Within PBE+U, ScMn5Fe2O12 (C2/m, monoclinic) is found to have a largest local magnetic moment (spin contribution) of 4.610 Bohr magnetons.